Computed values

gaseous SnCl3(OCH2CF3), name: trichloro(2,2,2-trifluoroethoxo)tin / ωB97X-D3(BJ) / largest Cl-Sn-O angle: 113 degrees
gaseous SnCl3(OH)⁻, doublet, anion of: trichloro(hydroxo)tin / ωB97X-D3(BJ) / largest Cl-Sn-O angle: 102 degrees